Computed values

CaYCu2Sn2 (space group P-3m1, #164) | r2SCAN+D3(BJ) | calculated band gap: 0.00 eV
BeSe (space group P63/mmc), at 6 GPa | HSE06 | volumetric strain: -5.438 %
Hf3PO (space group Cmcm, #63) | SevenNet-l3i5 (machine-learned potential) | ΔE_f: -1.71 eV per atom
BaSrAu2S2F2 (space group P4mm, #99) | PBEsol | atomic volume: 19.2 Å^3/atom